- orthorhombic Ca₂PtO₄ in #55, temperature: 300: Boltzmann equation in PET-MAD, on a structure that the potential relaxed and DFT didn't average κL at 300 K (MLIP, BTE) 16.07 W/(m·K), maximum directional lattice thermal conductivity κ_lat at T = 300 K (BTE with MLIP force constants) 29.17 W/(m·K), lattice thermal conductivity along the least conductive direction at 300 K (BTE, machine-learned potential) 7.77 W/(m·K), ratio of maximum to minimum directional lattice thermal conductivity at 300 K from the Boltzmann transport equation with a machine learning interatomic potential 3.75, κL,avg (300 K, isotopically pure, BTE, MLIP) 16.25 W/(m·K), mean frequency-normalised phonon linewidth at 300 K from MLIP-based Boltzmann transport 1.20 %
- rhombohedral Cr₂(SO₄)₃ in #148: r2SCAN+DMFT at 600 K with no U on the anions threshold energy hν for an absorption coefficient of 5 per μm (insulator, DMFT) 3.6 eV, α_sol (200 nm insulator film, DMFT) 2 %, optical absorption coefficient α at λ = 633 nm (DMFT) 0.0 per μm, reflectance at a wavelength of 633 nm from dynamical mean-field theory 8 %, calculated paramagnetic bandgap Eg in the dynamical mean-field theory optics calculation 2.8 eV
- orthorhombic Ti₂Fe₇Al₂Si in #71, (010)-oriented surface: r2SCAN work function 4.5 eV
- trigonal Ca₃Mg₂Al₄Si₄P₂ in #164: r2SCAN, with independent particles thin-film extinction coefficient (k) at λ = 365 nm 2.74, index of refraction of the film at 365 nm 3.47
- monoclinic ordered Ba₀.₅Ca₀.₅N₂ in #12: LDA V/N 14 Å³/atom
- triclinic La₃NdNi₂Ti₂O₁₂ in #2: a learned potential, harmonic, on a structure that the potential relaxed and DFT didn't wavenumber of the lowest-lying q = 0 optical phonon computed with an ML potential (negative for an unstable mode) 62 1/cm, highest Γ-point phonon frequency without LO-TO splitting (machine-learning potential) 750 1/cm, minimum phonon frequency over cell-doubling q-points with a machine-learned interatomic potential (negative values denote imaginary frequencies) 47 1/cm, frequency of the most unstable phonon mode with a machine-learned interatomic potential (negative, or 0 if all modes are stable) 0 1/cm, phonon ω_max (MLIP) 759 1/cm, first moment of the normalised phonon DOS from a machine-learned potential 327 1/cm
- rhombohedral TlSbTe₂ in #166: rev-vdW-DF2 ΔHf -0.2 eV atom⁻¹
- tetragonal PtAu₃ in #139, element: Pt: r2SCAN, with a core hole mean Pt 4f7/2 core-level binding energy from core-hole calculations 70.47 eV, largest Pt 4f7/2 core-level shift between any two sites 0.00 eV
- Tl2CdSiTe4 in I-42m, (110) surface: r2SCAN (remark: may be polar) surface energy γ 0.5 J/m2
- Ti4NbCN4 in R3m: r2SCAN incompressibility 295 GPa
- Ag2BiNi2V3O12 in I41/acd, temperature: 300: r2SCAN+U four-phonon contribution to the total scattering rate of heat-carrying phonons at 300 K (BTE, r2SCAN+U) 17.0 %, Λ50 (r2SCAN+U phonon BTE, 300 K) 1.4 nm
- CrB-type NbB in #63: r2SCAN ΔHf -0.9 eV atom⁻¹